Computed values

## the 180° domain wall on (010) in polar orthorhombic (Pca21) HfO2, with the tetragonal pattern reversed and the polar layers in register, which is locally Pbca, strained across the polar axis by -1.5% along a and 0% along b
PBEsol results
remark: not checked against measurements; a lower form on the path isn't counted
barrier for rigid one-step wall motion, O staying in its cation tetrahedron: 499.1 mJ/m²